At the DFT-r2SCAN level, Te-site Sb in MgCdSTe [Pmm2] (substituted fraction x = 1/8) shows an a-axis length of 4.266 Å, a lattice constant b of 4.390 Å, a c-axis length of 6.161 Å, an average distance from the dopant site to its 4 nearest neighbors of 2.776 Å and a change in average atomic volume of 0.012 %.
At the DFT-r2SCAN level, SrRuOsO6 (strontium ruthenium osmium oxide) [P312] (remark: doubtful) shows an a-axis length of 5.250 Å and a c-axis length of 5.229 Å.
According to DFT-r2SCAN, Sc-site Hf (site 2 of 3) in Sc6ZnSnN8 (scandium zinc tin nitride) [P-42m] (substituted fraction x = 1/12) has an a-axis length of 4.892 Å, a c-axis length of 9.662 Å, an average distance from the dopant site to its 4 nearest neighbors of 2.059 Å and a change in average atomic volume of 0.737 %.
At the DFT-r2SCAN level, Lu-site Y in zircon lutetium orthovanadate (substituted fraction x = 1/6) shows an a-axis length of 7.035 Å, a c-axis length of 6.226 Å, an average distance from the dopant site to its 8 nearest neighbors of 2.353 Å and a change in average atomic volume of 0.726 %.
At the DFT-r2SCAN level, Al8PAs7 [R3] shows an a-axis length of 9.814 Å and a c-axis length of 12.01 Å.
At the DFT-r2SCAN level, intermetallic SrAu2Al2 [I4/mmm] shows an a-axis length of 4.348 Å, a c-axis length of 11.37 Å, a density of 8.273 g/cm³, a mean distance to the closest neighbouring atom of 2.747 Å and a smallest interatomic separation of 2.584 Å.
According to DFT-r2SCAN, Cu-site vanadium in 2H-ScCuO2 [P63/mmc] (V doping level: 12.5%) has an a-axis length of 3.222 Å, a c-axis length of 11.39 Å, an average distance from the dopant site to its 2 nearest neighbors of 1.832 Å and a change in average atomic volume of 0.731 %.
According to DFT-r2SCAN, Zn-site Au (site 1 of 4) in BeZn4S5 (beryllium zinc sulfide) [R3m] (substituted fraction x = 1/12) has an a-axis length of 3.740 Å, a c-axis length of 46.34 Å, an average distance from the dopant site to its 4 nearest neighbors of 2.437 Å and a change in average atomic volume of 0.847 %.